{"formula": "PtCoFe₆", "sg": "R-3m", "case": "neutral Fe on the Pt site, cell size N_atoms = 32", "xc": "DFT (PBEsol)", "density of states within about 0.4 eV of the Fermi energy [states/eV per atom]": 0.754, "DOS spin polarization near EF [%]": -20.10, "net spin magnetisation per cell [μ_B]": 73.44, "largest on-site spin moment [μ_B]": 2.737}
{"formula": "In2AsSb", "sg": "R-3m", "case": "neutral As-on-Sb antisite, 28-atom cell", "xc": "DFT (PBE)", "density of states within about 0.4 eV of the Fermi energy [states/eV per atom]": 0.534}
{"formula": "MoSiC₂", "sg": "P3m1", "case": "neutral Si vacancy (site 1 of 2), cell size N_atoms = 32", "xc": "DFT (PBE)", "density of states within about 0.4 eV of the Fermi energy [states/eV per atom]": 0.476}
{"formula": "InGaO3", "sg": "R3c", "xc": "DFT-LDA", "remark": "doubtful: it includes the strain energy of another functional's geometry", "formation energy referenced to the R-3c phases of Ga₂O₃ and In₂O₃ [meV/atom]": 19.41}
{"formula": "zinc blende iron mononitride(110) slab", "case": "thickness t = 7.5 Å", "xc": "WC", "density of states within about 0.2 eV of the Fermi energy [states/eV per atom]": 0.559}
{"formula": "FeB-type titanium monosilicide(100) slab", "sg": "Pnma", "case": "thickness t = 9.8 Å", "xc": "DFT (PBE)", "average nearest-neighbour interatomic distance [Å]": 2.462, "slab thickness between the outermost nuclei [Å]": 8.148, "shortest interatomic contact [Å]": 2.383}
{"formula": "ordered In₀.₅Ga₀.₅N", "sg": "P3m1", "case": "neutral In on the Ga site, 36-atom supercell, referenced to the pure elements", "xc": "PET-MAD-S 1.6 (machine-learned potential)", "E_f [eV]": 0.82}
{"formula": "CaGa₂As₂(11-20) slab", "sg": "R-3m", "case": "thickness t = 6.1 Å", "xc": "DFT (PBEsol)", "remark": "doubtful: it includes the strain energy of another functional's geometry", "surface energy [J m-2]": 0.90}
{"formula": "C54 TiSi2", "sg": "Fddd", "case": "(100) surface, 6.0 Å film", "xc": "optB88-vdW", "density of states within about 0.2 eV of the Fermi energy [states/eV per atom]": 0.715}
{"formula": "ordered Hf₀.₅Ti₀.₅O₂", "sg": "Pmn2₁", "case": "neutral Ti vacancy, cell size N_atoms = 24", "xc": "DFT (PBE)", "mean outward relaxation of the nearest neighbours around the defect [Å]": 0.400, "largest displacement magnitude among host-lattice atoms [Å]": 1.250}
{"formula": "alpha-chromium(110) slab", "case": "thickness t = 8.0 Å", "xc": "DFT (PBE)", "remark": "doubtful", "density of states within about 0.2 eV of the Fermi energy [states/eV per atom]": 1.110}
{"formula": "MgCdSn₂O₆", "sg": "R3", "case": "Nb substituting for Sn (site 1 of 2), on 1 of 8 sublattice sites", "xc": "r2SCAN meta-GGA", "calculated largest energy gap near the Fermi level [eV]": 2.548, "calculated highest occupied to lowest unoccupied eigenvalue gap [eV]": 0.000}
{"formula": "ordered Ga₀.₅Al₀.₅N(11-20) slab", "sg": "P3m1", "case": "thickness t = 6.3 Å", "xc": "DFT-LDA", "electron affinity (EA) [eV]": 3.99}
{"formula": "BiSbSTe₂", "sg": "Cm", "xc": "r2SCAN meta-GGA", "volume per atom [Å³ per atom]": 32.3}
{"formula": "GaAl₅As₆", "sg": "P3m1", "case": "neutral Ga on the As site (site 1 of 6), cell size N_atoms = 48", "xc": "DFT (PBE)", "remark": "doubtful", "net spin magnetisation per cell [μ_B]": 0.222, "largest on-site spin moment [μ_B]": 0.025}
{"formula": "Ga₂AsBi", "sg": "C222", "case": "neutral Bi vacancy, -1.5% biaxial strain in the (110) plane of the ordered structure, 32-atom supercell", "xc": "PBE+D3(BJ)", "calculated highest occupied to lowest unoccupied eigenvalue gap [eV]": 0.000}
{"formula": "thorium digermanide (ThGe₂)", "sg": "Cmmm", "case": "(100) surface plane, thickness t = 8.0 Å", "xc": "r2SCAN+D3(BJ)-ATM", "density of states within about 0.2 eV of the Fermi energy [states/eV per atom]": 0.864}
{"formula": "NbSSe", "sg": "R3m", "case": "nanosheet, 1-layer", "xc": "optB88-vdW", "calculated band gap [eV]": 0.00}
{"formula": "calcium carbide (CaC₂)", "sg": "I4/mmm", "case": "(001) surface plane, thickness t = 15.8 Å", "xc": "HSE06 hybrid DFT", "ionization potential (IP) [eV]": 7.03}
{"formula": "TaSnSe₄", "sg": "P2/m", "case": "nanosheet, 2-layer", "xc": "DFT-LDA", "E_vac − EF [eV]": 5.59}
{"formula": "TiRuO₄", "sg": "Cmmm", "xc": "MACE-MPA-0 (machine-learned potential)", "formation energy per atom [eV per atom]": -2.07}
{"formula": "HfO2", "sg": "P42/nmc", "case": "(100) surface, 3.6 Å film", "xc": "DFT (PBEsol)", "electron affinity (EA) [eV]": 2.18, "experiment": "HfO2 (phase not stated): electron affinity 2.5 eV"}
{"formula": "BaSiGe", "sg": "I4₁md", "xc": "DFT (PBEsol)", "formation energy per atom [eV per atom]": -0.46}
{"formula": "Ga₂Al₂N₃P", "sg": "P3m1", "case": "neutral Ga vacancy (4-fold site), 32-atom supercell, referenced to the pure elements", "xc": "PET-MAD-S 1.6 (machine-learned potential)", "E_f [eV]": 6.05}
{"formula": "inverse trirutile iron tellurate", "xc": "r2SCAN+rVV10", "remark": "doubtful: the cell isn't fully relaxed", "density of states within about 0.4 eV of the Fermi energy [states/eV per atom]": 0.340, "DOS spin polarization near EF [%]": 3.58, "largest on-site spin moment [μ_B]": 2.979, "experiment": "ordered moment 4.19 μB (for Fe, 4.2 K)"}
{"formula": "AlIn₂GaO₆", "sg": "R3", "xc": "MACE-MPA-0 (machine-learned potential)", "formation energy per atom [eV per atom]": -2.09}
{"formula": "PbTa₂SiC₂Ge₂", "sg": "P2", "xc": "PET-MAD-S 1.6 (machine-learned potential)", "volume per atom [Å³ per atom]": 19.0}
{"formula": "BiSbSeTe₂", "sg": "R3m", "case": "nanosheet, 1-layer", "xc": "PBE0@PBE", "remark": "doubtful", "electron affinity (EA) [eV]": 3.88}
{"formula": "Si3C2Ge", "sg": "P3m1", "case": "(11-20) surface, 6.5 Å film", "xc": "DFT (PBEsol)", "surface energy [J m-2]": 1.01}
{"formula": "MnS2", "sg": "P-1", "case": "sheet, 2 layers", "xc": "PET-OMat-S+D3(BJ) (machine-learned potential)", "energy of cleavage [J m-2]": 0.50}
{"formula": "ZrCo₂", "sg": "Fd-3m", "xc": "DFT-LDA", "cell parameter a [Å]": 6.740, "experiment": "a = 6.95 Å (C15)"}
{"formula": "SrGaAl₂Si", "sg": "P-3m1", "case": "Au substituting for Ga, on 1 of 8 sublattice sites", "xc": "r2SCAN meta-GGA", "energy of substitution [eV]": -0.66}